DFT results

compound, method, remark, result, experiment
"film of Hf5Si3 on Si(001), with interfacial Se", r2SCAN with HSE06 band edges, this method failed its lab check, electron injection barrier 0.29 eV; hole injection barrier 0.83 eV, -
Pm-3m YbIn(110) on P21/m ZrSe3(001), r2SCAN+rVV10 with HSE06 band edges, this method failed a lab check: a barrier's change between two metals on one substrate, electron injection barrier -0.01 eV; hole injection barrier 0.96 eV, -
film of ZrRu on ZnO(10-10), r2SCAN with HSE06 band edges, this method failed its lab check, electron injection barrier -0.17 eV; hole injection barrier 2.67 eV, -
Ni3Sn4(100) deposited on LaBO3(100), r2SCAN+rVV10 with HSE06 band edges, this method failed a lab check: a barrier's change between two metals on one substrate, electron injection barrier 2.81 eV; hole injection barrier 3.92 eV, -
Mo(110)/monolayer MoSi2N4 contact, r2SCAN+rVV10 with HSE06 band edges, "this method failed a lab check: a barrier's change between two contacts, against spectra", electron injection barrier -0.018 eV; hole injection barrier 2.395 eV, -
a-Si0.8Hf0.2O1.45N0.36/GaN interface, r2SCAN with hybrid band edges, a learned potential made the glass; this method failed a lab check: barrier for electrons, conduction-band edge of Si0.8Hf0.2O1.45N0.36 above that of GaN 3.427 eV, -
body-centered cubic W(110) deposited on Gd2O3(110), r2SCAN+rVV10 with HSE06 band edges, this method failed a lab check: a barrier's change between two metals on one substrate; 4f levels left out, electron injection barrier 1.65 eV; hole injection barrier 3.74 eV, -
NbSi2(0001) deposited on In4Sn3O12(001), r2SCAN+rVV10 with HSE06 band edges, this method failed a lab check: a barrier's change between two metals on one substrate, electron injection barrier -0.25 eV; hole injection barrier 3.03 eV, -
GeO2(0001) (quartz type)/Ni(111) interface, r2SCAN+rVV10 with HSE06 band edges, -, electron injection barrier 0.60 eV, -
film of PtSi on 6H-SiC(000-1), r2SCAN with HSE06 band edges, this method failed its lab check, electron injection barrier 1.38 eV; hole injection barrier 1.53 eV, -
P6/mmm SrPd5(0001) on R-3m NaLuS2(10-14), r2SCAN+rVV10 with HSE06 band edges, this method failed a lab check: a barrier's change between two metals on one substrate, electron injection barrier 1.31 eV; hole injection barrier 1.93 eV, -
berlinite-type GaPO4(01−12)/Pt(001) interface, r2SCAN+rVV10 with HSE06 band edges, -, electron injection barrier 2.71 eV, -
monolayer PdS2 on 1T-TaS2, r2SCAN+rVV10 with HSE06 band edges, "this method failed a lab check: a barrier's change between two contacts, against spectra", electron injection barrier 1.158 eV; hole injection barrier 1.079 eV, -
a-AlO0.6N0.6/GaAs interface, r2SCAN with hybrid band edges, a learned potential made the glass; this method failed its lab check, conduction-band edge of AlO0.6N0.6 above that of GaAs 1.253 eV; valence-band edge of GaAs above that of AlO0.6N0.6 2.214 eV, -
Zr5Te4(110) deposited on GdGaO3(001), r2SCAN+rVV10 with HSE06 band edges, this method failed a lab check: a barrier's change between two metals on one substrate; 4f levels left out, electron injection barrier 1.64 eV; hole injection barrier 4.18 eV, -
Zr-terminated orthorhombic perovskite-type CaZrO3(010)/Ag(111) interface, r2SCAN+rVV10 with HSE06 band edges, -, electron injection barrier 2.35 eV, -
"film of Ti5Si3 on Si(110), with interfacial Li", r2SCAN with HSE06 band edges, this method failed its lab check, electron injection barrier 0.06 eV; hole injection barrier 1.06 eV, -
Pm-3m ScAl3(100) on P43212 ZnP2(001), r2SCAN+rVV10 with HSE06 band edges, this method failed a lab check: a barrier's change between two metals on one substrate, electron injection barrier 0.71 eV; hole injection barrier 1.41 eV, -
film of Na on Ge(111), r2SCAN with HSE06 band edges, -, electron injection barrier 0.68 eV; hole injection barrier -0.03 eV, -
Ni(111)/monolayer MoTe2 contact, r2SCAN+rVV10 with HSE06 band edges, "this method failed a lab check: a barrier's change between two contacts, against spectra", electron injection barrier 0.697 eV; hole injection barrier 0.679 eV, -
film of Hf3Rh5 on Ge(001), r2SCAN with HSE06 band edges, this method failed its lab check, electron injection barrier 0.64 eV; hole injection barrier 0.01 eV, -
HoTl(110) deposited on BP(110), r2SCAN+rVV10 with HSE06 band edges, this method failed a lab check: a barrier's change between two metals on one substrate; 4f levels left out, electron injection barrier 1.27 eV; hole injection barrier 0.68 eV, -
film of Fe on diamond(001), r2SCAN with HSE06 band edges, this method failed its lab check, electron injection barrier 4.03 eV; hole injection barrier 1.26 eV, "Fe on C (diamond): Schottky barrier for holes 0.54 eV ((001) face, hydrogen-terminated surface, I-V)"
a-Sc0.7B0.3O1.5/4H-SiC interface, r2SCAN with hybrid band edges, a learned potential made the glass; this method failed a lab check: barrier for electrons, conduction-band edge of Sc0.7B0.3O1.5 above that of 4H-SiC 1.109 eV, -